- bare RuAl(110), surface Ru atom (bonded to 6 Al and 4 Ru, and to C of the adsorbate; 0.1 Å above the adsorbate-free surface's top heavy atom; one of 2 alike) beside reacted InMe3 (split into CH3In (on Al and Ru) and 2 × CH3 (on Al and Ru)), coverage 1.00 per nm²: r²SCAN on r²SCAN+rVV10 geometries (remark: other products may be lower) atoms-in-molecules (AIM) charge on Ru in the ground state -1.55 e, atoms-in-molecules (AIM) charge on Ru with the core vacancy present and its charge counted -1.41 e, highest minus lowest initial-state Ru 3d5/2 core-level shift (CLS) among like atoms 0.13 eV
- gas-phase reaction Si(NMe2)3(OiPr) → Si(NMe2)2(OiPr) + NMe2: r²SCAN-D4//PBE0-D3(BJ) (remark: not checked against measurements) DH_298 (bond dissociation enthalpy) 379.6 kJ/mol